rock-salt SrTe in Fm-3m, -1.2% uniaxial strain along [001]
functional: GGA-PBE
volume: 37.7 Å³/atom

orthorhombic platinum palladium silicide PtPdSi2 in Pmn21, orthorhombic
functional: GGA-PBE
volume: 15.3 Å³/atom

monoclinic sodium silver aluminum oxide Na2AgAl3O6 in C2/c, monoclinic
functional: GGA-PBEsol
volume: 9.9 Å³/atom

cubic Al4NP3 in P-43m, cubic
functional: PET-MAD-S 1.6 (machine-learned potential)
volume: 17.5 Å³/atom